Within r2SCAN+rVV10, PdTeO3 [P21/m] is found to have a B/G ratio of 2.15, a longitudinal sound velocity vL of 3.30 km/s, a transverse wave speed cT of 1.77 km/s, a vm of 1.97 km/s, a Debye temperature of 238 K and a κph,min of 0.62 W/mK.